Computed values

Within MACE-MPA-0 (machine-learned potential), orthorhombic Al3Co6TaTi2 (space group Pmm2) ((001) biaxial strain, ε = +0.5%) is found to have a volume of 13 Å³/atom.
Within LDA, orthorhombic HfN4V3 (space group Cmmm) is found to have an average DOS within approximately ±0.2 eV of the Fermi level of 0.769 states/eV per atom and a largest on-site spin moment of 0.000 μ_B.